DFT results

Task: estimate the DFT-HSE06 result for triclinic CsMgBeF₅ (P1, #1).
Answer: mean atomic volume 19.2 Å^3/atom